* ZnNiAs [F-43m]: r2SCAN ΔH_f -0.26 eV atom⁻¹
* RuFeCa3O8 [R3m]: r2SCAN ΔH_f -2.05 eV atom⁻¹
* NbCaS3 [Pm-3m]: r2SCAN+SOC ΔH_f -1.38 eV atom⁻¹
* InTlTi6N2 [P4/mmm]: PET-OMAD-S (machine-learned potential) ΔH_f -0.96 eV atom⁻¹
* CrMnO3 [Pna21]: PBE+U ΔH_f -2.12 eV atom⁻¹
* CdPb3S3Se [Pmmm]: PET-MAD-S 1.6 (machine-learned potential) ΔH_f -0.67 eV atom⁻¹
* Rh3TiZr2 [Immm]: PET-OMat-S (machine-learned potential) ΔH_f -0.81 eV atom⁻¹
* RhTi2 [I4/mmm]: HSE06 (remark: doubtful: it includes the strain energy of another functional's geometry) ΔH_f -0.77 eV atom⁻¹
* CsVCl6 [F-43m]: LDA ΔH_f -1.75 eV atom⁻¹
* NbTiO4 [I-4m2]: PBEsol ΔH_f -2.88 eV atom⁻¹
* SiGeO4 [P21]: HSE06 ΔH_f -2.36 eV atom⁻¹
* GaCrVC [P3m1], P3m1 ordering, 33% unlike pairs: HSE06 (remark: doubtful: it includes the strain energy of another functional's geometry) ΔH_f -0.11 eV atom⁻¹
* Pt3Ni5Ge3Si5 [Cm]: HSE06 ΔH_f -0.55 eV atom⁻¹
* Cd4Se2STe [P1], P1 order with 80% unlike pairs: PET-OMat-S (machine-learned potential) ΔH_f -0.57 eV atom⁻¹
* GaAlNp [P6/mmm], P6/mmm ordering, 20% unlike pairs: LDA (remark: doubtful) ΔH_f 0.00 eV atom⁻¹
* Zn2Be2NaP3 [R-3m], R-3m ordering, 100% unlike pairs: HSE06 ΔH_f -0.32 eV atom⁻¹
* Li4H16PN3C4O12 [P1]: MACE-MPA-0+D3(BJ) (machine-learned potential) (remark: doubtful: it relaxed to a cell whose proportions differ from the given one's by over 8%) ΔH_f -0.89 eV atom⁻¹
* Al5PAs4 [Imm2]: MACE-MPA-0 (machine-learned potential) ΔH_f -0.51 eV atom⁻¹
* Ni2PtRu7 [P3m1]: HSE06 (remark: doubtful: it includes the strain energy of another functional's geometry) ΔH_f 0.14 eV atom⁻¹
* NaPdSb [P63/mmc]: r2SCAN ΔH_f -0.44 eV atom⁻¹
* VTa2TiC3 [R3m]: revTPSS (remark: doubtful: it includes the strain energy of another functional's geometry) ΔH_f -0.69 eV atom⁻¹
* TaPd [P4/nmm]: HSE06 ΔH_f -0.50 eV atom⁻¹
* GaAg3Ca2 [R-3m]: HSE06 ΔH_f -0.30 eV atom⁻¹
* C6H8FNSe2 [P41]: rVV10 ΔH_f -0.09 eV atom⁻¹